Calculated properties

## gas-phase formation of SiH$_{2}$IOCH$_{3}$ and HI from SiH$_{2}$I$_{2}$ and CH$_{3}$OH by protonolysis
PW6B95-D3(BJ)//ωB97X-D3(BJ) results
remark: the same calculation in ωB97M-V missed its lab check on activation energies; a lower saddle may exist
activation enthalpy at 298 K (from separated reactants, singlet path): 46.6 kJ/mol

## gas-phase reaction Al(N(CH3)2)2(Me-amd) → AlH(N(CH3)2)(Me-amd) + CH3NCH2, Me-amd: N,N'-dimethylacetamidinate
PBE0-D3(BJ) results
remark: the same calculation in ωB97M-V missed its lab check on main-group barriers
activation enthalpy at 298 K (one step): 206.2 kJ/mol
activation entropy at 298 K and 1 bar (one step): -13 J/(mol K)